Computed values

With DFT-r2SCAN, we obtain for monoclinic SnIn7Sb6As2 [No. 8] (two solute atoms far from each other) a calculated gap between the highest occupied and lowest unoccupied levels of 0.000 eV.

Calculations on orthorhombic NiPdGeSi(110) [No. 25] (slab thickness = 9.3 Å) with DFT-PBE yield a surface energy σ of 0.7 J/m².